HfCd₂O₄ (space group C2/m, monoclinic), +2.25% biaxial strain in the (001) plane | optB88-vdW | lowest optical phonon at the zone centre (negative if imaginary): 33.46 cm⁻¹
ordered Mg₀.₅Zn₀.₅KF₃ (space group Fm-3m, cubic) | GAM (remark: doubtful) | hole mass (harmonic mean over directions): 2.856 m_e
Cs2CdS2 (space group Ibam), +1.6% biaxial strain in the (010) plane, other dimensions held | r²SCAN+D3(BJ)-ATM | mean electronic relative permittivity: 3.710 | long-wavelength refractive index (mean over directions): 1.926
In₂AsN (space group P4/mmm, tetragonal) | DFT (r2SCAN) | density: 7.291 g/cm³ | mean distance to the nearest neighbour: 2.617 Å | mean distance from N to its 6 nearest neighbours: 2.627 Å | mean distance from As to its 6 nearest neighbours: 2.627 Å
Mn₃Al₂Hf (space group P4/mmm, tetragonal), +5.4% shear strain between [100] and [001] | DFT (LDA) | calculated band gap: 0.00 eV
HfZnO₃ (space group R3c, rhombohedral) | DFT (PBEsol) | formation energy: -2.65 eV/atom
Ga₃AsSb₂ (space group Cmc2₁, orthorhombic) | DFT (PBEsol) | volume: 26.4 Å³/atom
BiTeH (space group P-1, triclinic) | r²SCAN+rVV10 | volume: 29.3 Å³/atom
IrNi₂Co₉ (space group P-62m, hexagonal) | DFT (LDA) (remark: doubtful: it includes the strain energy of another functional's geometry) | formation energy: 0.04 eV/atom
V₂WS₆ (space group R-3, rhombohedral) | rVV10 | elastic constant C33: 51.30 GPa | elastic constant C44: 14.34 GPa | Poisson's ratio (Hill average): 0.242
Ni₃MnCo₄B₄ (space group Amm2, orthorhombic) | DFT (PBEsol) | volume: 8.5 Å³/atom
GeNb₃C₃Sn (space group R3m, rhombohedral) | PET-OMAD-S (machine-learned potential) (remark: without LO-TO splitting) | highest zone-center phonon: 641 cm-1